DFT results

formula	space group	system	theory	theoretical band-gap energy [eV]
hexagonal AuAlB₄	#191	at 6 GPa	HSE06	0.00
BiAs3Te6	P21/m	-	GLLB-SC	0.69
AgNCO	R3m	-	HSE06	3.40
trigonal In₃Au₃Ni₃Co	#156	-	PBEsol	0.00